{"formula": "SbAsP2Se6", "sg": "P1", "xc": "vdW-DF-cx", "magnetic moment per atom [μB/atom]": 0.00}